Nb3Se4 (P63/m)
functional: r²SCAN+D4
width of the energy window where the principal components of Re ε differ in sign: 0.07 eV
chroma: 10
lightness index L*: 72
a*: -6
color coordinate b*: 7
lowest principal plasma energy: 0.57 eV

thortveitite (scandium pyrosilicate) (C2/m), gap: HSE06, wavelength: 589, thickness: 500
functional: r²SCAN with independent particles and HSE06's gap, at long wavelengths
index of refraction n(λ → ∞) at the independent-particle level: 1.757
Δn(ω→0) in the IPA: 0.058
experiment: refractive index 1.809 (thortveitite, single crystal, at 589 nm, greatest principal value)

YTaN2 (Pnma)
functional: r2SCAN
shear modulus G: 154 GPa
Young's modulus of elasticity: 378 GPa

LiSrSbS3 (P21/c)
functional: r2SCAN
calculated density: 3.50 g cm⁻³
energy relative to competing phases: 1 meV/atom
cohesive energy (E_coh): 3.82 eV atom⁻¹